DFT results

RbTbTe4 (P4/nbm) was studied in r²SCAN+rVV10, where its electron mass (in the ab plane) equals 0.40 m_e and its electron mass (along c) equals 5.5 m_e.